We ran r²SCAN on HSE06 geometries on a complex of yttrium replacing aluminum and a hydrogen interstitial defect in alpha-aluminum oxide (R-3c) (charge 0, spin 1/2, about C1 symmetry) (remark: this charge is never the stable one) and found that its net spin on all the Al atoms is 0.02 electrons, its net spin on all the H atoms is 0.66 electrons, its net spin on all the O atoms is 0.33 electrons and its net spin on all the Y atoms is 0.00 electrons.
We ran HSE06 on r²SCAN+rVV10 geometries on vacancy-compensated Sr-doped Hf0.5Zr0.5O2 in the antipolar Pbca structure, 3.12% Sr on cation sites, 1.56% V_O on O sites (clamped to the polar phase's (001) plane at -3% biaxial strain, in its own lowest orientation, one quasi-random Zr16Hf15SrO63 cell) (remark: not checked against measurements) and found that its energy relative to the polar Pca21 film is -85.4 meV per formula unit.
When an extra In atom in amorphous Y2O3 (charge +2, Fermi level at mid-gap, mean over cells' lowest sites) is calculated with PBEsol on r²SCAN geometries (remark: not checked against measurements; a learned potential made the glass; the glass settled further in some cells), the solution energy (against bulk In) is 0.88 eV and the solution energy (against a free In atom) is -1.84 eV.
We ran HISS on N_O with added H near the a-Al2O3/a-InGaZnO4 interface (6.6 Å into the amorphous InGaZnO4 from interface 2) (remark: one site in one model; a metastable level in HSE06; the glass itself may hold the carrier; includes a wider rearrangement of the stack; its depth differs with its charge; the same calculation in HSE06 missed its lab check) and found that its transition level above valence band of amorphous InGaZnO4 (+2/+1) is 3.17 eV.
We ran DLPNO-CCSD(T)/CBS//B3LYP-D4 plus ωB97M-V/SMD solvation on the aqueous cleavage of the Ge-O bond of Ge(OH)3-OH by OH⁻ (3 further explicit waters, etchant at 1 mol/L, associative path) (remark: this method missed its lab check) and found that its Gibbs energy barrier at 25 °C (largest rise from the reactants or any minimum reached first) is 42.4 kJ/mol and its log10 of the Eyring rate per bond in s⁻¹ (25 °C, 1 mol/L of etchant) is 5.4.
We ran ωB97M-V/SMD//B3LYP-D4 on the aqueous reaction Si(OH)3-OH + HF2⁻ (Si–O bond scission) (6 further explicit waters, etchant at 1 mol/L, associative path) (remark: this method missed its lab check) and found that its electronic energy of the reactant complex relative to the separated reactants is -41.6 kJ/mol, its electronic energy of the first transition state relative to the separated reactants (Si-F forms) is -15.4 kJ/mol, its electronic energy of the first intermediate relative to the separated reactants (adduct) is -29.3 kJ/mol, its electronic energy of the second transition state relative to the separated reactants (H transfer) is -27.0 kJ/mol, its electronic energy of the second intermediate relative to the separated reactants (adduct) is -53.8 kJ/mol and its electronic energy of the third transition state relative to the separated reactants (Si-O breaks) is -43.5 kJ/mol.
We ran DFT (LDA) on the AbC CbA-stacked SnSSe/ZrS2 heterobilayer with SnSSe on top, ordered Se-Sn-S from the bottom (sites lettered from the bottom, anions in capitals, strained to a common lattice) (remark: not checked against measurements) and found that its energy relative to AbC AcB stacking is 71.19 meV per unit cell, its interlayer spacing between the facing atomic planes is 3.444 Å and its electrostatic potential step (vacuum above minus below) is -138.1 mV.
We ran hybrid DFT (HSE06) on interstitial H near the interface of amorphous Al2O3 on β-Ga2O3(-201) (4.7 Å into the amorphous Al2O3 from interface 1, bonded to 1 O at charge +1, bonded to 2 Al at charge -1) (remark: one site in one model; this method missed its lab check) and found that its isotropic H-1 hyperfine coupling of the atom with the most spin (charge state 0) is 1305.4 MHz.
When SiFN(CH3)2 on the Si/Ti-terminated C54 TiSi2(131) surface (a < b < c setting) is calculated with r²SCAN+rVV10//rev-vdW-DF2 (remark: the same calculation in rev-vdW-DF2 missed its lab check), the formation energy (against CH4(g), NH3(g), SiH4(g), HF(g) and H2(g)) is -1.60 eV.
When a complex of a boron substitutional and a nitrogen substitutional in diamond cubic silicon (net spin 0 μB at charge 0 and 1 μB at charge -1) is calculated with DD-r²SCAN (remark: from an extrapolated curve; such barriers missed their lab check, and real ones can be far lower), the classical capture barrier from the configuration-coordinate curves (hole capture at charge -1) is 1.35 eV.
When cadmium replacing aluminum in wurtzite aluminum nitride (charge +1, spin 1, about C1 symmetry, nucleus: Al with 4 N at 1.87 to 1.89 Å, 1.89 Å from the atom with the most spin, the higher in isotropic coupling's size of 2 such) is calculated with DD-PBE0 on HSE06 geometries, the quadrupole coupling eQVzz/h of ²⁷Al is 4.35 MHz and the net spin on the atom (in its Voronoi cell) is -0.001 electrons.
When the reaction Ti-O + H2S → Ti-SH + H-O of one molecule with one Ti-O bond in amorphous TiO2 (lowest found in a search over such bonds) is calculated with r²SCAN+rVV10 (remark: this method missed its lab check on reaction energies; a learned potential made the glass; the search is unsure in glasses with a metal; the attacked bond doesn't fully break; includes a lasting rearrangement of the glass), the reaction energy (from the free gas and the empty glass, negative if favourable) is -0.11 eV.
When one extra Co atom in phosphosilicate glass whose P:Si atomic ratio is 1:8 (charge 0, mean over cells) is calculated with r²SCAN+rVV10 on r²SCAN geometries (remark: not checked against measurements; the glass is a bond-switching model; a lower path may be missing), the barrier to migrate 10 Å from its lowest site is 2.32 eV.
When an O atom (bonded to 4 Zn at 2.01 to 2.11 Å) in amorphous InZnO_x (In/Zn = 1/5) (defect-free, quenched sample 6) is calculated with DFT (r2SCAN) (remark: such values missed their lab check; a learned potential made the glass), the quadrupole coupling C_Q of ¹⁷O is 2.75 MHz and the field-gradient asymmetry η is 0.72.
When a surface In atom (bonded to 2 P, and to F and N of the adsorbate; 0.5 Å below the adsorbate-free surface's top heavy atom) beside reacted NF3 (split into N (on In and P), 2 × F (on P) and F (on In)) on bare, unpassivated (110) InP (coverage 0.68 per nm²) is calculated with PBEsol ΔSCF on r²SCAN+rVV10 geometries (remark: its lab check passed, but had no case like this; other products may be lower), the core-level In 3d5/2 binding-energy shift (relative to the substrate's own line) is 0.10 eV.
We ran DD-r²SCAN on a hydrogen interstitial defect in wurtzite beryllia (net spin 1 μB at charge 0 and 0 μB at charge -1) (remark: one charge is never the lowest (negative U)) and found that its mass-weighted displacement ΔQ between the charge states (0/-1) is 1.51 amu^½ Å and its largest displacement of an atom between the charge states (0/-1) is 0.22 Å.